DFT results

Co0.733Rh0.267Al [No. 221], randomly mixed alloy
functional: r2SCAN
formation enthalpy: -0.69 eV/atom